[r2SCAN+rVV10] 1T'-TaTe₂: highest plasma frequency of any direction = 3.41 eV, mean plasma frequency within the layers = 2.61 eV
[r2SCAN+rVV10] HoAgSb₂ (P4/nmm, #129): highest plasma frequency of any direction = 5.61 eV, difference between the highest and the lowest plasma frequency = 3.33 eV
[r2SCAN+rVV10] Th₂Pd₂Se (I4/mmm, #139): highest plasma frequency of any direction = 4.49 eV, difference between the highest and the lowest plasma frequency = 3.59 eV
[r2SCAN+rVV10] ScZn₁₂ (I4/mmm, #139): highest plasma frequency of any direction = 7.01 eV, difference between the highest and the lowest plasma frequency = 1.93 eV